Computed values

DFT-r2SCAN gives Na impurity in Al3Sc (scandium trialuminide) (No. 221) (rich limits set by the pure elements or spontaneous vacancies, ignoring other compounds) (remark: this method missed its lab check) an equilibrium activation energy of diffusion by Al vacancies, from its most stable site (Al-rich) of 3.69 eV and an equilibrium activation energy of diffusion by Al vacancies, from its most stable site (Sc-rich) of 1.93 eV. DFT-r2SCAN gives an In atom (bonded to 6 O at 2.14 to 2.32 Å) in InGaZnO4 (amorphous, low density, 5.53 g/cm³) (defect-free, quenched sample 7) (remark: such values missed their lab check, which had only other elements; a learned potential made the glass; the sign means little, as η is near 1) a quadrupole coupling C_Q of ¹¹⁵In of 149 MHz and a field-gradient asymmetry η of 0.93. PBEsol ΔSCF on r2SCAN+rVV10 geometries predicts that a C atom (in C3H9Si; bonded to 3 H and Si) of reacted SiMe3Cl (split into C3H9Si (on Mo) and Cl (on Mo)) on pristine molybdenum (110) substrate (coverage 0.89 per nm²) (remark: its lab check passed, but had no case like this; other products may be lower) has a core-level C 1s binding energy (from the Fermi level, calibrated to one measured line) of 283.85 eV. rev-vdW-DF2//r2SCAN+rVV10 predicts that the reaction RuCp2 → C10H9Ru* + H* (by C-H scission; RuCp2 = bis(cyclopentadienyl)ruthenium) on bare NiAl(110) (0.92 nm² cell) (remark: not checked against measurements) has a reaction energy (from the separated reactants to the adsorbed products, with the surface annealed) of -0.39 eV.